{"compound": "Ge5SSe2Te2", "space_group": "Cm", "method": "PET-MAD-S 1.6 (machine-learned potential)", "bulk modulus B0 [GPa]": 30}
{"compound": "RuCoSrGe2", "space_group": "I-4m2", "method": "r2SCAN", "electrical resistivity at 300 K [μΩ cm]": 28.5}
{"compound": "Sc2O", "space_group": "Fddd", "method": "MS-PBEl", "volume [Å³/atom]": 16.0}
{"compound": "PdV", "space_group": "Pmma", "system": "+1.5% axial strain in the [100] direction", "method": "PBEsol+DMFT", "maximum PM-phase persistent d-shell moment [μ_B]": 0.837, "maximum equal-time d-shell moment [μ_B]": 2.135, "effective mass enhancement": 1.778}
{"compound": "AgYSeTe", "space_group": "R-3m", "method": "PBEsol", "lowest optical phonon frequency at Γ (imaginary shown as negative) [cm-1]": 36.15}
{"compound": "Zr2PdGa", "space_group": "P4/mmm", "method": "PBEsol", "formation energy [eV atom⁻¹]": -0.62}
{"compound": "LiSeO3F", "space_group": "C2/m", "method": "HSE06+D3(BJ)", "volume [Å³/atom]": 13.6}
{"compound": "ZnAg3V2", "space_group": "P4/mmm", "method": "PBEsol", "remark": "not the ground state; doubtful", "bulk modulus B0 [GPa]": 146}
{"compound": "ordered In0.5Al0.5N", "space_group": "P3m1", "system": "-0.75% axial strain in the [0001] direction", "method": "PET-OMat-S (machine-learned potential)", "volume [Å³/atom]": 13.2}
{"compound": "GaRh2Mg", "space_group": "Fm-3m", "method": "rMS-RPBEl", "density of states within about 0.2 eV of the Fermi energy [states/eV per atom]": 0.282, "average electron speed at the Fermi level [10⁵ m/s]": 8.117}
{"compound": "BeMg2ZnTe4", "space_group": "P-42m", "method": "HSE06", "bulk modulus B0 [GPa]": 45}
{"compound": "Cs2GeF2Cl4", "space_group": "I4/mmm", "system": "pressure: 3 GPa", "method": "r2SCAN", "remark": "without LO-TO splitting", "highest optical phonon frequency at Γ [cm-1]": 572}
{"compound": "Ge2S2SeTe", "space_group": "P3m1", "method": "PBEsol", "theoretical Eg [eV]": 0.00}
{"compound": "MgCdZn2Se4", "space_group": "Pmm2", "method": "TASK", "electron band mass [m₀]": 0.19}
{"compound": "Ag2Mg2Ca", "space_group": "I4/mmm", "method": "MS0", "volume [Å³/atom]": 23.3}
{"compound": "In4O4I3Br", "space_group": "Cm", "method": "r2SCAN+D3(BJ)-ATM", "volume [Å³/atom]": 23.3}